Simulation summary

Within r²SCAN+rVV10, a surface Ni atom (bonded to 6 Si, and to Hf of the adsorbate; 1.4 Å below the adsorbate-free surface's top heavy atom; one of 2 alike) beside intact adsorbed HfI4 on clean (010)-oriented NiSi surface (Pnma convention, b shorter than a and c) (areal coverage of 0.89 per square nanometer) (remark: the thin slab distorts; the surface is metastable, as it has a lower form; partly dissociated, with a bond stretched by over 18%; at best metastable, as a reacted form is lower) is found to have a length of the shortest nickel–silicon bond of 2.29 angstrom, a longest Ni–Si bond length of 2.52 angstrom and a nickel–hafnium bond distance to the adsorbate of 3.12 angstrom.